{"compound": "Pb3Zn2Se5", "space_group": "C2/m", "method": "GGA-PBEsol", "density [g/cc]": 7.164, "average nearest-neighbour interatomic distance [angstrom]": 2.570, "cell parameter a [angstrom]": 15.45, "lattice parameter b [angstrom]": 4.230, "lattice parameter c [angstrom]": 10.27, "conventional unit cell angle β [°]": 127.6}
{"compound": "Sr2SSe", "space_group": "R-3m", "method": "PET-OMat-S (machine-learned potential)", "orientation-averaged phonon thermal conductivity at 300 K [W/(m K)]": 5.376, "κ_ph(300 K) perpendicular to the c axis [W/(m K)]": 5.191, "lattice thermal conductivity κ_L along c at 300 K [W/(m K)]": 5.747, "lattice thermal conductivity (κ_xx + κ_yy + κ_zz)/3 at 300 K with one isotope per element [W/(m K)]": 5.466}
{"compound": "BaSrAl4", "space_group": "Imm2", "method": "GGA-PBEsol", "bulk modulus B [GPa]": 44}
{"compound": "RbCdP", "space_group": "P-6m2", "method": "HSE06 hybrid DFT", "density [g/cc]": 4.136, "average nearest-neighbour interatomic distance [angstrom]": 2.942, "cell parameter a [angstrom]": 4.414, "lattice parameter c [angstrom]": 5.447, "average of the 12 shortest interatomic distances from the Rb site [angstrom]": 3.730}
{"compound": "RuNiCuAl3", "space_group": "P4mm", "method": "r2SCAN+rVV10", "formation energy from the elements [eV atom⁻¹]": -0.57}
{"compound": "Zr2S", "space_group": "P63/mmc", "system": "+1.5% uniaxial strain along [0001]", "method": "GFN1-xTB (tight binding)", "mean density of states in a window of roughly ±0.2 eV centred on E_F [states/eV per atom]": 4.159, "ΔE vs. the undeformed cell [meV/atom]": 2.548, "stress along the uniaxial loading direction (positive for tension) [GPa]": 1.520}
{"compound": "HfTi4MoN6", "space_group": "P4/mmm", "method": "PET-OMAD-S (machine-learned potential)", "elastic constant C44 [GPa]": 73.52, "Hill-averaged Poisson ratio": 0.298, "polycrystalline P-wave velocity [km s⁻¹]": 7.397, "polycrystalline transverse sound velocity [km s⁻¹]": 3.965, "θ_D^el [K]": 616.2}
{"compound": "CaNi4SiP2", "space_group": "P4/mmm", "method": "PET-OMat-S (machine-learned potential)", "V/N [Å3/atom]": 13.6}